First-principles data

Compound	Space group	Case	Functional	Ionisation energy [eV]
SrZnO2	P3121	(10-10) surface, 16.3 Å film	r2SCAN+D3(BJ)	4.41
AlSiP3(001)	No. 62	6.1 Å film	PBEsol	5.17
Cs2CdGeTe4	I-42m	(100) surface, 9.0 Å film	HSE06	5.67
USb2O6	No. 12	ultrathin sheet, 2 layers	r2SCAN+D3(BJ)	6.18
Mg2HfO4(100)	No. 12	15.8 Å film	r2SCAN	6.58
Bi2OS2	-	ultrathin sheet	WC	5.23
CuZrF6 (copper(II) hexafluorozirconate)	No. 12	(001) surface plane, 4.1 Å film	PBEsol	8.95
LiLuTe2	R-3m	(11-20) surface, 6.3 Å film	HISS+SOC	4.93